Calculated properties

- α-cristobalite SiO₂(101) surface with a single-silanol density of 4.9 nm⁻², reaction O-H* + Co(MeCp)2 → O-Co(MeCp)* + MeCpH (first ligand exchange), 1.63 nm² slab cell: r2SCAN+rVV10 (remark: not checked against measurements; its electronic state is in doubt) net reaction energy including product desorption, from separated reactants to separated products 0.91 eV, E_rxn at the most stable site found (separated products vs. separated reactants) 0.55 eV, desorption energy of the gas-phase product 0.72 eV
- cubic AlRu [Pm3̄m], randomly distributed substitutional W on Al sites, 11.8 defects per 100 lattice sites, i.e. 24% of the Al sublattice: LDA on PBEsol geometries density of states at the Fermi level 0.33 states/(eV atom)
- β-Si3N4(0001) with 6.0 Si-H and 6.0 NH per nm², one impact of a neutral 25 eV Ar atom, incident along the normal, aimed at a point 0.1 Å from the highest Si atom, on a line that passes 0.90 Å from H 1.0 Å above the top and 0.10 Å from Si 0.1 Å below the top, slab at 0 K, depths below the host's highest atom, negative above it: r2SCAN molecular dynamics (remark: one trajectory, not a mean) slab kinetic energy at 1.2 fs 0.00 eV, slab kinetic energy at 7.1 fs 0.01 eV, slab kinetic energy at 13 fs 0.18 eV, slab kinetic energy at 18.9 fs 0.88 eV, slab kinetic energy at 26.3 fs 2.50 eV, slab kinetic energy at 28.4 fs 5.21 eV
- monoclinic ZrO2 [P21/c], Ir on Zr's site, charge 0, spin 1/2, about C1 symmetry, nucleus: O with 1 Ir at 2.07 Å and 3 Zr at 2.19 to 2.32 Å, 2.07 Å from the atom with the most spin: r2SCAN on HSE06 geometries (remark: in a test radical the isotropic part was over 25% off the all-electron value) isotropic ¹⁷O hyperfine constant A_iso -14.1 MHz, uniaxial hyperfine constant b of the oxygen-17 nucleus (A∥ = a + 2b) -8.99 MHz